First-principles data

TiO2 (anatase, 8 f.u. cell, 1 Sn in place of Ti) ((101) film at -2% biaxial strain, space group Cm, the ideal anatase cell's axes) was studied in LDA (remark: the same calculation in PBEsol on the r2SCAN+rVV10 structure missed its lab check), where its high-frequency dielectric constant along a equals 6.22, its clamped-ion permittivity along the b axis equals 6.50 and its optical permittivity ε∞ along c equals 5.86.
Within PBEsol, randomly placed Os atoms on Al sites in OsAl (space group Pm-3m) (6.1 defects per 100 lattice sites, i.e. 12% of the Al sublattice) is found to have a shortest Al–Al distance of 2.87 Å, a smallest separation between any aluminum atom and its nearest osmium neighbour of 2.51 Å and a shortest Os–Os distance of 2.47 Å.
Within r2SCAN+rVV10, the reaction Si-OH + HF → Si-F + H2O of one molecule with one Si-OH bond in non-crystalline SiO2 with 1 mol of OH per 6 mol of Si (simulation cell Si36O75H6) (breaking one 1.6 Å bond picked to give a low-energy product, where the target Si has 4 bonds to O and the outgoing O has 1 to H and 1 to Si, meeting at 118°) (remark: barely checked against measurements; the glass is a bond-switching model; probably about 0.2 eV too low, to judge by coupled cluster on molecules; the highest of 2 saddles) is found to have an ETS (vs. free gas + empty glass) of 0.72 eV and an ETS − E(lowest state of the molecule beside the bond) of 1.06 eV.
An In atom (bonded to 6 O; 3.84 Å from the defect) at an O vacancy (charge +2; the missing O was bonded to 1 In, 1 Ga and 2 Zn; nearest metals Zn at 1.9 Å, Ga at 2.1 Å, Zn at 2.5 Å, In at 3.0 Å and Ga at 3.1 Å) in amorphous InGaZnO4 was studied in LAK on r2SCAN geometries (remark: such values missed their lab check, which had only other elements; a learned potential made the glass), where its ¹¹⁵In quadrupolar coupling constant C_Q equals 170 MHz.
SiHCl3* dissociation to SiCl3* and H* on the Co/Si-terminated CoSi(100) surface at a preadsorbed O coverage of 7.7 nm⁻² (1.17 nm² surface supercell) was studied in RPBE//rev-vdW-DF2 (remark: the surface itself rearranges; the layer rearranges into a lower form than its reference; an adsorbed state may be short-lived; the layer has a lower arrangement that the search missed; counts from the reactant's rearranged layer; the barrier may be too low, as DFT didn't follow the whole path), where its reverse reaction barrier with respect to separately adsorbed products equals 1.80 eV.
Al- and W-codoped o-ZrO2 (Pca2₁), Al at 6.25% and W at 3.12% of the cation sublattice (zero stress, one Zr29Al2WO64 special quasirandom structure (SQS)) was studied in r2SCAN+rVV10 (remark: not checked against measurements), where its mean high-frequency relative permittivity equals 4.99.
the gas-phase ion-pair formation e⁻ + ScCl2(NHMe) → ScCl2⁻ + NHMe⁺ (rearranged) + e⁻ was studied in CCSD(T)//ωB97X-D3(BJ) (remark: not checked against measurements; spin-contaminated), where its thermochemical threshold Eth(0 K) equals 8.69 eV.
Ru(CH2C(CH)CH2)(CO)3 on Ru(10-15) was studied in r2SCAN+rVV10//rev-vdW-DF2 (remark: the same calculation in rev-vdW-DF2 missed its lab check; some starts fell apart, so it may be short-lived), where its formation energy relative to Ru(s), CH4(g), H2O(g) and H2(g) equals 6.18 eV.
Within r2SCAN, a free-standing 1.12 nm thick (111) film of CoSi2 (space group Fm-3m) (11 atomic layers, symmetric Si termination, as-cut d12 = 1.53 Å to the subsurface Si layer, T = 300 K, I ∥ [10-1]) (remark: not checked against measurements) is found to have a ballistic conductance per unit width of 10.3 G₀/nm, a ballistic electrical conductance divided by cross-section area of 0.709 ×10¹⁵ S/m², a ballistic conductance per unit area normalised by its bulk value of 0.888 and an electrical conductivity normalized to the bulk value for the same constant relaxation time of 0.636.
A free-standing 0.24 nm thick (111) film of Al3Sc (space group Pm-3m) (1 atomic layer, 300 K, current along [1-21]) was studied in RPBE on rescaled r2SCAN geometries (remark: not checked against measurements), where its ballistic conductance per unit width equals 2.40 G₀/nm, its ballistic electrical conductance divided by cross-section area equals 0.780 ×10¹⁵ S/m², its ballistic conductance per unit area normalised by its bulk value equals 1.40 and its electrical conductivity normalized to the bulk value for the same constant relaxation time equals 0.930.
Within ωB97X-D3(BJ), gaseous ZrCl(OH)3⁺ (doublet, cation of: chlorotrihydroxozirconium) (remark: a structure keeps a stray imaginary mode) is found to have a Hirshfeld charge of the zirconium atom of 1.07 e, a Hirshfeld charge of the chlorine atom of 0.12 e, a q_min (Hirshfeld, one OH ligand) of -0.10 e, a maximum Hirshfeld charge among the hydroxo ligands of 0.02 e, a Hirshfeld spin on Zr of -0.01 and a Hirshfeld spin on Cl of 0.60.
Within r2SCAN, an O atom (neighbours Ga at 1.79 Å (which has 3 O), Ga at 1.82 Å (4 O), Zn at 2.08 Å (5 O); 3.11 Å from the defect) at an O vacancy holding one H (charge 0; as H on metal; the missing O was bonded to 2 Ga and 1 Zn; nearest metals Ga at 1.8 Å, Ga at 2.0 Å, Zn at 2.4 Å, Ga at 3.1 Å and Ga at 3.1 Å) in amorphous oxide of Ga and Zn in the atomic ratio 5:1 (remark: not checked against measurements; a learned potential made the glass; this form is never the stable one in HSE06) is found to have a ¹⁷O isotropic hyperfine coupling constant of -11.1 MHz, a principal ¹⁷O HFCC (smallest in magnitude) of 1.4 MHz, an intermediate-magnitude principal value of the ¹⁷O hyperfine tensor of 1.8 MHz and an oxygen-17 principal hyperfine parameter A of largest magnitude of -36.5 MHz.
Within transition-state theory on rev-vdW-DF2//r2SCAN+rVV10, the reaction N-[C4H8O]* + HfCp2Me2 → N-Hf(C5H5)2Me* + [C4H8O]Me* (HfCp2Me2 = bis(cyclopentadienyl)dimethylhafnium) at a full inhibitor layer of butanal (bound by butanal → C4H8O*; 0.9 per nm²) on amorphous Si3N4 with surface densities of 4.3 NH2 and 4.3 NH per nm² (surface cell area 1.16 nm², p = 10 Pa) (remark: not checked against measurements; a structure isn't fully relaxed; from a constrained structure, not a true saddle; its edge-sharing tetrahedra may be unusually reactive; one patch of a glass that a learned potential made; the final products' energy is unknown; the slab has a lower form; with estimated vibrations) is found to have a log10 of the net rate per site in s⁻¹ at 150 °C, for this reaction in the absence of competing ones of -47.5, a log10 of the net rate per site in s⁻¹ at 250 °C, for this reaction in the absence of competing ones of -39.0 and a log10 of the net rate per site in s⁻¹ at 350 °C, for this reaction in the absence of competing ones of -33.2.
Within transition-state theory on RPBE with PBEsol's prefactor, a single Rh adatom at an A-type step on Rh(111) with Ge in every other edge site (remark: the same calculation in r2SCAN+rVV10 missed its lab check on barriers; the adatom is metastable, as it's lower once it enters or rearranges the surface; the added element's arrangement is assumed; only a scale, as the barrier is under 3 kT) is found to have a terrace diffusion hop rate per path at 400 °C of 1.7e+11 s⁻¹.
Within binary-encounter-Bethe (BEB) theory on Hartree-Fock orbitals with an ωB97M-V threshold, gaseous SiH(OH)2 (name: hydridodihydroxosilicon) (remark: not checked against measurements) is found to have a total EI cross section (10 eV) of 0.267 Å², a total EI cross section (12 eV) of 0.515 Å², a total EI cross section (15 eV) of 0.924 Å², a total EI cross section (20 eV) of 2.19 Å², a total EI cross section (30 eV) of 4.29 Å² and a total EI cross section (50 eV) of 6.13 Å².
one Mn atom on free-standing pristine monolayer 1T-ZrS2 was studied in r2SCAN+rVV10 (remark: this method missed its lab check; may not be converged), where its −ΔE_ads at the most stable site, relative to the free atom equals 2.81 eV, its transition-state energy for penetration relative to the free atom equals 0.09 eV, its energy of the Mn atom at its global minimum site, bulk Mn as reference equals 0.65 eV and its energy change on moving one Mn atom from the bulk to the transition state for crossing the sheet equals 3.54 eV.
Within r2SCAN, cleavage through a sheet of Ir on Cu sites in the (111) plane of Cu (space group Fm-3m) (iridium sheet concentration 4.52/nm², equivalent to 1 in every 4 primitive planar cells, neutral supercell, split at an interlayer distance of 2.06 Å) is found to have a cohesive stress at a rigid separation of 0.25 Å of 21.3 GPa, a cohesive stress at a rigid separation of 0.45 Å of 24.9 GPa, a cohesive stress at a rigid separation of 0.65 Å of 23.5 GPa, a cohesive stress at a rigid separation of 0.9 Å of 19.2 GPa, a cohesive stress at a rigid separation of 1.4 Å of 11.0 GPa and a cohesive stress at a rigid separation of 2.2 Å of 3.86 GPa.
Within r2SCAN+rVV10, the band of the antisymmetric deformation of CH3 bonded to N (mixed with the antisymmetric deformation of CH3 bonded to C; scissor of CH2 bonded to C and N; 6 modes per cell) at the reacting site after the step O-H* + Hf(NEtMe)4 → O-Hf(NEtMe)3* + HNEtMe on amorphous SiO2 surface with 4.1 OH groups per nm² (1.5 nm² supercell) (remark: not checked against measurements; one small patch, and a learned potential made the glass; the product may have lower forms) is found to have a surface-normal component of the infrared intensity per cell of 9.6 km/mol.
an antiparallel bilayer of WSe2 in AbA BaB stacking (registry given bottom first, anions in caps) was studied in optB86b-vdW (remark: not checked against measurements), where its theoretical band gap equals 1.35 eV.
the aqueous ligand substitution [CrCl3(H2O)3] + Cl⁻ → [CrCl4(H2O)2]⁻ + H2O was studied in ωB97M-V/SMD//B3LYP-D4 with 12 explicit outer waters (remark: this method missed its lab check; the method's mean absolute error on like measurements is 1.8 log units), where its binding constant expressed as log10 K at 25 °C equals -2.5 and its ΔG° of reaction at 25 °C equals 14.3 kJ/mol.
Substitutional H on the N site (HN) in anosovite-type Ta3N5 (site 8f (3 × Ta, mean bond length 2.01 Å)) was studied in HSE06, where its shortest H–Ta separation, defect charge +2 equals 2.10 Å and its off-center displacement of H (charge state +2) equals 0.10 Å.
A Ga atom (bonded to 4 O; 2.93 Å from the defect) at an O vacancy (charge +2; the missing O was bonded to 2 Ga and 1 Zn; nearest metals Zn at 1.9 Å, Ga at 2.2 Å, Zn at 2.5 Å, Zn at 2.6 Å and Ga at 2.9 Å) in amorphous In-Ga-Zn-O (In:Ga:Zn = 1:1:2) was studied in r2SCAN (remark: such values missed their lab check; a learned potential made the glass; includes a lasting rearrangement of the glass), where its ⁷¹Ga QCC (C_Q) equals -11.2 MHz and its electric field gradient asymmetry parameter equals 0.47.
An O atom (bonded to 4 In; 3.59 Å from the defect) at an O vacancy holding one H (charge -1; as H on metal; the missing O was bonded to 4 In; nearest metals In at 2.2 Å, In at 2.2 Å, In at 2.2 Å, In at 2.3 Å and In at 3.6 Å) in amorphous In-Ga-Zn-O (In:Ga:Zn = 10:1:1) was studied in LAK on r2SCAN geometries (remark: such values missed their lab check; a learned potential made the glass; it may ionize in a larger cell; metals trap two of the electrons, and in HSE06 such forms are almost never as stable as charge +1), where its C_Q (e²qQ/h) of ¹⁷O equals -1.50 MHz.
Within r2SCAN ΔSCF on HSE06 geometries, a Si atom (bonded to 1 H at 1.47 Å and 3 O at 1.61 to 1.62 Å; 6.1 Å into the amorphous SiO2 from the interface) in a stack of nitrided SiO2 on Si(110) (remark: atoms' shifts narrowly missed their lab check; one small model of the interface; the frozen core made Si's shifts 12% too large in test molecules; includes this model's interface dipole) is found to have a core-level shift (CLS) of Si 2p from its mean binding energy at interior sites of the silicon layer of 3.31 eV.